DFT results

interstitial O transport along the Σ3 (112)[1-10] symmetric tilt grain boundary of CsCl-prototype RhAl was studied in DFT (r2SCAN) (remark: not checked against measurements), where its migration barrier in the easiest direction minus the bulk's, plus the segregation energy equals -0.62 eV.

Within DFT (r2SCAN), diffusion of the Ti self-interstitial along the coincidence interface of C54 TiSi2(001) with bcc Ta(110) (matched at 6:15 surface cells, rotated by 10.7°, Ta strained by 1.6% and 0.2%, with a the shortest axis and c the longest) (remark: this method missed its lab check; an idealized interface; a path might leave an antisite behind) is found to have a migration barrier in the easiest direction minus the bulk's, plus the segregation energy of -1.33 eV.